Calculated properties

SbO2At [Cmcm], -2% isotropic strain within the (001) plane by rVV10 -> cell volume per atom 21.1 Å³ per atom
Ga2LuYTe6 [Cm] by r²SCAN+D3(BJ)-ATM -> electron band mass 0.28 m_e
AuK2As [Cmcm] by PBEsol (remark: doubtful) -> average high-frequency dielectric constant 7.621, average κ_L at 300 K 0.949 W/m·K, orientation-averaged phonon thermal conductivity at 300 K for isotopically pure material 0.950 W/m·K, mean long-wavelength refractive index 2.761
Al4PAs3 [R3m] by PET-OMAD-S (machine-learned potential) -> Voigt–Reuss–Hill shear modulus 37.22 GPa, Young's modulus (Voigt–Reuss–Hill average) 95.04 GPa, stiffness matrix element C11 128.7 GPa, stiffness matrix element C12 46.64 GPa, stiffness matrix element C13 37.78 GPa, stiffness matrix element C33 136.6 GPa